DFT results

Crystal & Space group & System & Theory & Remark & Result \\
\hline
CaMg$_{2}$Rh & Pnma, orthorhombic & (010) face, 11.7 Å film & r²SCAN+SOC & doubtful: it includes the strain energy of another functional's geometry & surface energy γ 0.87 J m-2 \\
Zr$_{2}$Fe$_{3}$Ni & P6$_{3}$/mmc, hexagonal & neutral Ni vacancy, 36-atom cell & PBEsol & doubtful & largest atomic shift in the host crystal 0.009 Å \\
ordered MgHf$_{0.5}$Ti$_{1.5}$O$_{5}$ & Cm, monoclinic & vanadium substitutional on Ti (site 3 of 3), 16.7% V & HSE06 & - & length of lattice vector a 9.819 Å; b lattice parameter 3.790 Å; lattice constant c 10.09 Å; doped-site bond distance d$_{avg}$, averaged over the 6 nearest neighbours 1.958 Å; relative change in mean atomic volume -0.365 % \\
PbHfO$_{3}$ & R$\bar{3}$, rhombohedral & (11$\bar{2}$0) face, 8.5 Å film & r2SCAN & - & surface energy γ 0.82 J m-2 \\